First-principles data

Within PBEsol, orthorhombic Au2Ag8CaK(1 2 0) surface (space group Pmmm) is found to have a surface energy of 0.83 J/m².
Within r2SCAN+rVV10, the (10-11) surface of Th3O4S (space group R-3m) is found to have a surface energy of 1.29 J/m².
cubic Al2CsI6F(2 1 1) surface (space group Pa-3) was studied in r²SCAN (remark: perhaps lowered by a distortion), where its surface energy equals 0.05 J/m².
monoclinic Ti2KCs5O7(1 0 0) surface (space group P21) was studied in r²SCAN, where its surface energy equals 0.35 J/m².
Within r²SCAN, orthorhombic GaDy(0 1 0) surface (space group Cmcm) is found to have a surface energy of 0.86 J/m².
Within r²SCAN, monoclinic AuCuTl2Ge2Te6(1 0 0) surface (space group C2/c) is found to have a surface energy of 0.16 J/m².
monoclinic TlCs2As4P3(3 1 -1) surface (space group Cc) was studied in r2SCAN+rVV10, where its surface energy equals 0.27 J/m².
triclinic V7SbO20(0 2 1) surface (space group P1) was studied in r2SCAN+rVV10, where its surface energy equals 0.53 J/m².
Within r²SCAN, the (0001) surface of Ti3C2O2 (space group R-3m) is found to have a surface energy of 0.06 J/m².
monoclinic SnTi3O7(1 0 0) surface (space group P21/m) was studied in r²SCAN, where its surface energy equals 0.63 J/m².
The (001) surface of Mg2GaSbN4 (space group Pmn21) was studied in r²SCAN (remark: may be polar), where its surface energy equals 1.54 J/m².
Within r2SCAN+rVV10, the (011) surface of BPH6 (space group Pmn21) is found to have a surface energy of 0.25 J/m².
Within r²SCAN, tetragonal PtZnO2(1 0 3) surface (space group P-4m2) is found to have a surface energy of 1.43 J/m².
rhombohedral Pt2B(02-21) surface (space group R-3m) was studied in r2SCAN+rVV10, where its surface energy equals 1.76 J/m².
tetragonal Be2NiCo(1 1 2) surface (space group P4/mmm) (without spin polarization) was studied in r²SCAN, where its surface energy equals 3.15 J/m².
The (11-1) surface of Pb4Sn2NbAsO13 (space group C2) was studied in r²SCAN, where its surface energy equals 0.81 J/m².
orthorhombic BiMg2BaSb(1 0 0) surface (space group Pnma) was studied in r²SCAN, where its surface energy equals 0.60 J/m².
orthorhombic MgYB4(1 3 1) surface (space group Cmmm) was studied in r²SCAN, where its surface energy equals 1.90 J/m².
Within r²SCAN, the (011) surface of Mo2B (space group Fddd) is found to have a surface energy of 3.15 J/m².
Within r2SCAN+rVV10, monoclinic PtSiS3(1 0 -1) surface (space group C2/m) is found to have a surface energy of 0.19 J/m².
Within r²SCAN, rhombohedral CrCoO3(0001) surface (space group R-3) is found to have a surface energy of 1.94 J/m².
Within r2SCAN+rVV10, monoclinic Al4AgNaK2S8(1 0 2) surface (space group P21/c) is found to have a surface energy of 0.64 J/m².
orthorhombic IrRhZr2GeTe(1 0 0) surface (space group Pmm2) was studied in r²SCAN, where its surface energy equals 1.72 J/m².
Within PBEsol, rhombohedral Ru2Fe8TiSi9(11-20) surface (space group R-3m) (without spin polarization) is found to have a surface energy of 2.18 J/m².
The (1-30) surface of Cs4Fe3AuAl3H18 (space group P-1) (no spin) was studied in r2SCAN+rVV10 (remark: may be polar), where its surface energy equals 0.28 J/m².
Within r2SCAN+rVV10, the (201) surface of C6Cl6 (space group P21/c) is found to have a surface energy of 0.13 J/m².
Within r2SCAN+rVV10, orthorhombic Sn2AgP3(0 1 0) surface (space group Cmc21) is found to have a surface energy of 0.67 J/m².
Within r2SCAN+U, tetragonal Cu2Si2O5(1 1 0) surface (space group I4/mmm) (remark: may be polar) is found to have a surface energy of 1.19 J/m².
rhombohedral InCd6Sb4I3(14-50) surface (space group R3) was studied in r²SCAN, where its surface energy equals 0.28 J/m².
Within r²SCAN, trigonal La4BaSi3O13(0001) surface (space group P-3) (remark: may be polar) is found to have a surface energy of 1.41 J/m².
The (001) surface of RhGa6 (space group C2/c) was studied in r²SCAN (remark: perhaps lowered by a distortion), where its surface energy equals 0.68 J/m².
Within r2SCAN+U, monoclinic CuLaO3(2 0 1) surface (space group C2/c) is found to have a surface energy of 0.75 J/m².